DFT results

When antisite W on the Sn sublattice (W_Sn) in Cu6Se8SnW (F-43m, cubic) is calculated with r²SCAN with HSE06 band edges (remark: further charges may be stable), the (2+/+) defect level above the top of the valence band is 0.54 eV, the (2+/+) defect level below the bottom of the conduction band is 0.51 eV, the (+/0) defect level above the top of the valence band is 0.78 eV and the (+/0) defect level below the bottom of the conduction band is 0.27 eV.